Calculated properties

bare Cu(111), ordered monolayer of the phosphonic acid C12H27O3P (R-PO(OH)2 → RPO3* + H2, R = dodecyl), 3.64 molecules per nm², 1 per cell by rev-vdW-DF2 (remark: not checked against measurements) → reaction energy per molecule (from the uncoated surface and the gas, negative if favourable) -1.19 eV, reaction energy per area (from the uncoated surface and the gas, negative if favourable) -4.3 eV/nm², work function of the uncoated surface 5.07 eV
bare anatase TiO2(101) slab, ordered monolayer of the sulfonic acid C4H10O3S (R-SO3H → RSO3* + H*, R = butyl, H* on a surface anion), areal density 2.58 nm⁻², 1-molecule supercell by rev-vdW-DF2 (remark: not checked against measurements) → reaction energy per molecule (from the uncoated surface and the gas, negative if favourable) -2.04 eV, reaction energy per area (from the uncoated surface and the gas, negative if favourable) -5.3 eV/nm²
bare Co(0001), ordered monolayer of the phosphonic acid C12H27O3P (R-PO(OH)2 → RPO3* + H2, R = dodecyl), 3.17 molecules per nm², 1 per cell by rev-vdW-DF2 (remark: not checked against measurements) → reaction energy per molecule (from the uncoated surface and the gas, negative if favourable) -2.09 eV, reaction energy per area (from the uncoated surface and the gas, negative if favourable) -6.6 eV/nm², work function of the uncoated surface 5.23 eV
Mo(110) (clean surface), ordered monolayer of the thiol C6H5F9S (R-SH → RS* + ½ H2, R = 1H,1H,2H,2H-perfluorohexyl), areal density 3.58 nm⁻², 1-molecule supercell by r²SCAN+rVV10 on rev-vdW-DF2 geometries (remark: not checked against measurements) → reaction energy per molecule (from the uncoated surface and the gas, negative if favourable) -3.10 eV, work function of the uncoated surface 4.76 eV
uncoated Cu2O(111) substrate, ordered monolayer of the carboxylic acid C12H24O3 (R-COOH → RCOO* + H*, R = 11-hydroxyundecyl, H* on a surface anion), areal density 4.84 nm⁻², 3-molecule supercell by optB88-vdW on rev-vdW-DF2 geometries (remark: not checked against measurements; a non-stoichiometric surface may be more stable; not every molecule is bonded to the surface; protons moved, so the layer isn't quite the equation's product; includes a rearrangement of the surface) → reaction energy per molecule (from the uncoated surface and the gas, negative if favourable) -2.75 eV
bare m-HfO2(-111) surface, ordered monolayer of the alcohol C18H38O (R-OH → RO* + H*, R = octadecyl, H* on a surface anion), areal density 2.29 nm⁻², 1-molecule supercell by optB88-vdW on rev-vdW-DF2 geometries (remark: not checked against measurements) → reaction energy per molecule (from the uncoated surface and the gas, negative if favourable) -3.65 eV
pristine (0001) face of the α polymorph of Al2O3, ordered monolayer of the thiol C12H23F3S (R-SH → RS* + H*, R = 12,12,12-trifluorododecyl, H* on a surface anion), areal density 3.41 nm⁻², 2-molecule supercell by BEEF-vdW on rev-vdW-DF2 geometries (remark: not checked against measurements) → reaction energy per molecule (from the uncoated surface and the gas, negative if favourable) -2.10 eV
uncoated TiN(100) substrate, ordered monolayer of the amine C8H19N (R-NH2 → RNH2*, R = octyl), areal density 4.48 nm⁻², 2-molecule supercell by BEEF-vdW on rev-vdW-DF2 geometries (remark: not checked against measurements) → reaction energy per molecule (from the uncoated surface and the gas, negative if favourable) -1.02 eV, work function of the uncoated surface 3.14 eV
bare Ru(0001), ordered monolayer of the phosphonic acid C12H24F3O3P (R-PO(OH)2 → RPO3H* + ½ H2, R = 12,12,12-trifluorododecyl), 3.97 molecules per nm², 1 per cell by BEEF-vdW on rev-vdW-DF2 geometries (remark: not checked against measurements) → reaction energy per molecule (from the uncoated surface and the gas, negative if favourable) -2.35 eV, work function of the uncoated surface 5.23 eV
W(110) (clean surface), ordered monolayer of the phosphonic acid C8H19O3P (R-PO(OH)2 → RPO3H* + ½ H2, R = octyl), areal density 4.04 nm⁻², 2-molecule supercell by BEEF-vdW on rev-vdW-DF2 geometries (remark: not checked against measurements) → reaction energy per molecule (from the uncoated surface and the gas, negative if favourable) -2.69 eV, work function of the uncoated surface 5.07 eV
bare m-WO3(001) surface, ordered monolayer of the thiol C4H10S (R-SH → RS* + H*, R = butyl, H* on a surface anion), areal density 1.84 nm⁻², 1-molecule supercell by rev-vdW-DF2 (remark: not checked against measurements; protons moved, so the layer isn't quite the equation's product) → reaction energy per molecule (from the uncoated surface and the gas, negative if favourable) -1.15 eV, reaction energy per area (from the uncoated surface and the gas, negative if favourable) -2.1 eV/nm²
low-cristobalite SiO2(101) with single (non-geminal) silanols at an areal density of 4.9 nm⁻², ordered monolayer of the aminosilane C15H36N2Si (O-H* + R-SiMe2(NMe2) → O-SiMe2R* + HNMe2, R = 11-aminoundecyl), areal density 2.45 nm⁻², 2-molecule supercell by r²SCAN+rVV10 on rev-vdW-DF2 geometries (remark: not checked against measurements) → reaction energy per molecule (from the uncoated surface and the gas, negative if favourable) -1.63 eV